Al2HfN4Zn in No. 121 / BLYP+U / calculated band gap 2.80 eV
AlGa3S4 in No. 5 / HSE06 / calculated band gap 2.35 eV
SrBi2O4 in C2/m / PBE0+SOC / calculated band gap 4.29 eV
CaCu4Zn2 in No. 139, at the lattice parameters of CaAg4Zn2 / r2SCAN / calculated band gap 0.00 eV
AlO4W in No. 12, +2% biaxial strain in (001), no Poisson relaxation / MVS / calculated band gap 1.66 eV
InGaAl2N4 in Cm / HSE06 / calculated band gap 2.94 eV
BeS2Zn in No. 160 / DD-RSH-CAM / calculated band gap 4.42 eV
CdS2TeZn2 in No. 44 / RS-DDH+SOC / calculated band gap 1.55 eV